Computed values

| crystal | theory | result |
|---|---|---|
| ZnSe(001) with a Ti$_3$Pd$_5$ overlayer | DFT (r2SCAN) | interface energy 0.48 J/m² |
| Os(0001) on Ca-ended CaTiO3(010) (orthorhombic perovskite structure) | r²SCAN+rVV10 with HSE06 band edges | electron barrier 1.66 eV |
| ScNiGa2 on AlN(000-1) | DFT (r2SCAN) | interface energy 1.41 J/m² |
| Ba$_2$ZnBi$_2$(010) with a hexagonal CdSe(11$\bar{2}$0) overlayer | r²SCAN+rVV10 with HSE06 band edges | valence offset (film less substrate) -1.24 eV; conduction offset (film less substrate) 0.19 eV |